DFT results

TiNbMoAl in #99 by r2SCAN → average DOS within approximately ±0.4 eV of the Fermi level 0.528 states/eV per atom
TiZnSb in #129 by PBEsol → product of resistivity and electron mean free path in the ab plane 9.426 10⁻¹⁶ Ω m², ρλ along the c-axis 13.34 10⁻¹⁶ Ω m², VRH Poisson's ratio 0.344
GdCo₂Si₂ in #123, at the lattice parameters of GdIr₂Si₂ by PBEsol+DMFT → long-time d-shell moment in the paramagnet (maximum over sites) 0.291 Bohr magnetons, largest instantaneous d-shell moment m_inst 1.419 Bohr magnetons, quasiparticle mass renormalisation 1.472
α-AgGaO₂ in #166 by HSE06+BSE → n_BSE(589 nm) 2.525
C40 VSi2 in P6222, +2.4% uniaxial strain along [11-20] by r2SCAN → average DOS within approximately ±0.2 eV of the Fermi level 0.527 states/eV per atom, E(ε) − E(0) 8.105 meV per atom, uniaxial normal stress (compression negative) 8.497 GPa
LaVO₄ in #13, at the lattice parameters of LaTaO₄ by r2SCAN → calculated minimum vertical band gap 2.480 eV
trigonal silver fulminate (AgNCO) in R-3 by PBE0 → calculated minimum vertical band gap 5.010 eV
AuCuAl2Se4 in I-4 by r2SCAN (remark: without LO-TO splitting) → highest Γ-point phonon frequency 367 cm⁻¹
Mg3ZnSi2O8 in Cm, +3% uniaxial strain along [001] by LDA → calculated minimum vertical band gap 3.606 eV
LaFeGe₃ in #107, -2.25% (001) biaxial strain, out-of-plane dimension fixed by SevenNet-0 (machine-learned potential) → frequency of the lowest Γ-point optical mode (negative values denote imaginary frequencies) 89.29 cm⁻¹
Ba₂PtAu in #38, under an applied pressure of 6 GPa by r2SCAN+SOC → volume 28.0 Å³/atom
CuGa3As2Te2 in P-4m2 by HSE06 (remark: without LO-TO splitting) → highest Γ-point phonon frequency 262 cm⁻¹